Task: estimate the PBE result for the (101̄0) surface of hexagonal MgTe [P6₃mc] (4.0 Å thin film).
Answer: ionization energy 5.76 eV

Q: What does optB88-vdW give for a 2D sheet of rhombohedral SnP₂S₆ [R3] (1 ML)?
A: The ionization energy is 6.15 eV.

Q: What does LDA give for a sheet of CdH2O2 [P-3m1] (2 layers)?
A: The ionization energy is 4.48 eV.

Task: estimate the PBE0@PBE result for the (11-20) surface of NaNbO3 [R3c] (11.0 Å film).
Answer: ionization energy 8.05 eV

Q: What does HSE06@PBE give for the (110) surface of pyrite-type ZnSe₂ [Pa3̄] (4.5 Å thin film)?
A: The ionization energy is 5.95 eV.

Q: What does LDA give for a sheet of SnGeF4 [P21] (2 layers)?
A: The ionization energy is 6.60 eV.

Task: estimate the PBEsol result for a 2D sheet of monoclinic GePtS₂Se₂ [P2/m] (2 monolayers).
Answer: ionization energy 5.74 eV

Task: estimate the PBEsol result for the (112̄0) surface of hexagonal ZnS (7.6 Å thin film).
Answer: ionization energy 6.20 eV
In the lab, ZnS (phase not stated) shows an ionisation energy of 7.6 eV.

Q: What does PBEsol give for the (010) surface of monoclinic SnGeO₄ [P2₁/c] (7.4 Å thin film)?
A: The ionization energy is 7.46 eV.

Q: What does optB88-vdW give for a sheet of WMo2S3Se3 [Cm] (1 layer) (remark: doubtful)?
A: The ionization energy is 5.87 eV.

Q: What does r2SCAN give for the (010) surface of orthorhombic Zn₅S₃SeTe [Imm2] (3.9 Å thin film)?
A: The ionization energy is 5.33 eV.

Q: What does PBE+D3(BJ) give for a 2D sheet of monoclinic BiSbTe₃ [C2/m] (1 ML)?
A: The ionization energy is 5.10 eV.

Task: estimate the r2SCAN result for the (010) surface of orthorhombic Mg₅ZnO₆ [Cmmm] (6.3 Å thin film).
Answer: ionization energy 4.52 eV

Q: What does r2SCAN+D3(BJ) give for the (010) surface of orthorhombic Zn₂SiO₄ [Pbam] (14.0 Å thin film)?
A: The ionization energy is 5.77 eV.

Task: estimate the LDA result for the (112̄0) surface of rhombohedral PbSnSeTe [R3m] (4.4 Å thin film).
Answer: ionization energy 4.95 eV

Q: What does PBE give for the (100) surface of ZrTi3O8 [Cmmm] (9.7 Å film)?
A: The ionization energy is 7.24 eV.